Ir2In2B (space group Immm), at 3 GPa / AM05 / average DOS within approximately ±0.2 eV of the Fermi level 0.319 states/eV per atom
Mg-Pt-Ag compound Mg3Pt2Ag (space group P4/mmm) / r²SCAN / V/N 16.3 Å3/atom
BaSnHgO2Cl2 (space group Cm) / r²SCAN / electron effective mass 1.04 m_e
Sr-Hg-Sn compound SrHgSn (space group P63mc), +2% uniaxial strain along [0001], other dimensions held / HSE06 / lowest zone-center optical phonon frequency (negative if imaginary) 43.18 cm⁻¹
Pb3ZnSTeSe2 (space group Amm2) / HSE06 / D_calc 6.896 g/cm3 / average nearest-neighbor distance 2.686 Å / lattice parameter a 4.342 Å / lattice constant b 11.63 Å / length of lattice vector c 9.580 Å / ⟨d_NN⟩ for Te 2.673 Å
Al5N2Sb3 (space group Imm2) / BEEF-vdW / formation enthalpy -0.27 eV atom⁻¹
LuAuSTe (space group R-3m) / r²SCAN+D3(BJ) / calculated direct band gap 0.285 eV
Pb5SnTe6 (space group P-3m1) / GFN1-xTB (tight binding) / bulk modulus B_0 98 GPa
Zn-Al compound Zn3Al (space group I4/mmm) / HSE06 (remark: without LO-TO splitting) / highest Γ-point phonon frequency 226 cm⁻¹
Sc-Hf-Zr-Ni compound Sc3HfZr2Ni6 (space group C2/m), +1% biaxial strain in the (001) plane / HSE06 / calculated band gap E_g 0.00 eV
GeO4Zr (space group Cmmm), +0.8% biaxial strain in the (010) plane / SevenNet-0 (machine-learned potential) / strain energy per atom 2.459 meV/atom / mean in-plane normal stress in the tension-positive convention 4.215 GPa
magnesium aluminum boride (Mg2AlB6) (space group R-3m) / PET-OMAD-S (machine-learned potential) / formation enthalpy -0.13 eV atom⁻¹